Computed values

| compound | symmetry | system | method | result |
|---|---|---|---|---|
| WGa4 | Im-3m | neutral Vac_W defect, 40 atoms per supercell | DFT-r2SCAN | mean outward shift of the defect site's first shell of neighbours -0.083 Å; largest shift of a host atom 0.083 Å |
| Hf2TiS5Se | - | neutral Se_S defect (site 2 of 5) in a sheet, 27 atoms per supercell | DFT-HSE06 | ionization potential 6.53 eV |